{"formula": "FeNiB2 (100) surface", "sg": "Pmn21", "case": "9.2 Å thick", "xc": "DFT-PBEsol", "remark": "doubtful", "E_vac − E_F [eV]": 5.2}
{"formula": "face-centered cubic Ni (001) surface", "case": "13.9 Å thick", "xc": "DFT-PBEsol", "γ_surf [J/m2]": 2.6, "experiment": "Ni (Fm-3m): mean surface energy = 1.73 J/m²"}
{"formula": "Ge2PBr", "case": "neutral vacancy on the Ge sublattice (5-fold site) in a sheet, +2% in-plane biaxial strain, 32-atom supercell", "xc": "DFT-PBEsol", "separation of the outermost nuclei along the surface normal [Å]": 8.397, "average nearest-neighbor outward relaxation at the defect site [Å]": 0.028, "greatest distance moved by any host atom [Å]": 0.369}
{"formula": "Ga2PSb", "sg": "R3m", "case": "(11-20) surface, 4.1 Å film", "xc": "PET-OMAD-S (machine-learned potential)", "γ_surf [J/m2]": 0.5}
{"formula": "La3Y3Nb2O14", "sg": "Pm", "xc": "DFT-PBEsol", "orientationally averaged effective hole mass (harmonic average) [mₑ]": 1.873}
{"formula": "CdZn5O6", "sg": "P3m1", "case": "P-for-O substitution (site 4 of 6), 1/18 substitution", "xc": "DFT-PBE", "total magnetic moment per cell [Bohr magnetons]": 0.995, "highest spin moment of any atom [Bohr magnetons]": 0.252}
{"formula": "Ga5As2Sb3 (100) surface", "sg": "Imm2", "case": "8.4 Å thick", "xc": "WC", "E_vac − E_VBM [eV]": 4.6}
{"formula": "AlGa3As2N2", "sg": "Fmm2", "xc": "DFT-PBEsol", "average volume per atom [Å³ per atom]": 16}
{"formula": "YScSiO5", "sg": "C2", "case": "neutral O vacancy (site 9 of 10), 32-atom cell, from the pure elements", "xc": "DFT-PBEsol", "energy of formation [eV]": 5.8}
{"formula": "HfSSe", "sg": "P-3m1", "case": "I-for-S substitution, 1/8 substitution", "xc": "DFT (LDA)", "remark": "doubtful", "total magnetic moment per cell [Bohr magnetons]": 0.000, "highest spin moment of any atom [Bohr magnetons]": 0.000}
{"formula": "BeCo2Si", "sg": "Fm-3m", "case": "(110) surface, 7.5 Å film", "xc": "DFT-PBEsol", "mean NN distance [Å]": 2.267, "extent of the slab's atomic coordinates along the surface normal [Å]": 5.781, "smallest interatomic separation [Å]": 2.238}
{"formula": "PtNiGe2 (100) surface", "sg": "Pmn21", "case": "7.2 Å thick", "xc": "DFT-PBEsol", "E_vac − E_F [eV]": 4.8}